Calculations on the (111) surface of TiMnPt2 (P4/mmm) with r²SCAN yield a vacuum work function of 4.49 eV.